Computed values

Calculations on (100) cleavage with Pt replacing Ti atoms at the fracture plane in TiN (space group Fm3̄m) (Pt at 2.79 atoms per nm² = 1 per 4 primitive cells of the plane, no net charge, fracture between atomic planes spaced 2.12 Å, Ti+N-terminated on both sides) with RPBE on rescaled r2SCAN geometries (remark: not checked against measurements) yield a change in the rigid work of separation per Pt atom (from the pure crystal's) of -1.43 eV, a peak traction (in rigid separation, estimated at r2SCAN's peak opening) of 19.9 GPa and a relative change in the peak traction (from the pure crystal's, estimated at r2SCAN's peak opening) of -26.2 %.